{"formula": "CuAlF6", "sg": "P21/c", "case": "(011) surface", "xc": "HSE06, with the vacuum from r²SCAN+rVV10", "electron affinity by HSE06 at the most stable face [eV]": 8.95}
{"formula": "sodium hexachlorohafnate(0001) surface", "sg": "R-3, rhombohedral", "xc": "HSE06, with the vacuum from r²SCAN+rVV10", "electron affinity by HSE06 at the most stable face [eV]": 3.32}